Calculated properties

crystal & symmetry & method & remark & WO3–WS3 mixing energy (Pm-3m endmembers as reference) [meV atom⁻¹] \\
\hline
WSO2 & P4/mmm, No. 123 & r2SCAN meta-GGA & doubtful: the cell and its end members may not have kept one structure & 5.725 \\